Computed values

crystal	space group	system	functional	result
Hf3ZrS5Se3	P3m1	Lu at the Hf position (site 2 of 3), 1 in 9	SevenNet-0+D3(BJ) (machine-learned potential)	substitution energy -0.04 eV
YAgSeTe	Cmm2	neutral Se-site vacancy, 32-atom cell, from the pure elements	PBEsol	formation energy 2.98 eV
Cu2HgSiS2Te2	Fmm2	-	AM05	formation energy -0.16 eV per atom
Mg4HfAg5	P4/mmm	-	BEEF-vdW	density of states within about 0.2 eV of the Fermi level 0.470 states/eV per atom